We ran PET-MAD-S 1.6 (machine-learned potential) on orthorhombic ordered Ta₀.₅Nb₀.₅C (space group Imma, no. 74) and found that its G_H is 132.6 GPa, its VRH Young's modulus is 334.5 GPa, its frequency of the highest optical mode at Γ in the computed cell is 628.6 cm⁻¹, its relative energy vs. R3̄m ordering is 1.809 meV per atom, its polycrystalline Poisson's ratio ν (Hill average) is 0.261 and its longitudinal wave velocity of the polycrystalline aggregate is 6.097 km s⁻¹.